Simulation summary

- Y3Pt2AgIn3 (space group No. 189): r2SCAN meta-GGA density 9.30 g/cm³, energy above the convex hull of competing phases -17 meV/atom, cohesion energy 4.69 eV atom⁻¹, DOS(EF) 0.44 per eV per atom
- TiIrAl (space group No. 194): DFT (PBE) density 9.85 g/cm³, energy above the convex hull of competing phases -7 meV/atom, cohesion energy 6.14 eV atom⁻¹, DOS(EF) 0.64 per eV per atom
- Ti2ZnH2 (space group No. 139): r2SCAN+D3 density 5.33 g/cm³, energy above the convex hull of competing phases 41 meV/atom, DOS(EF) 0.56 per eV per atom
- CrMoN3 (space group No. 129): r2SCAN meta-GGA density 5.56 g/cm³, cohesion energy 4.97 eV atom⁻¹, DOS(EF) 0.36 per eV per atom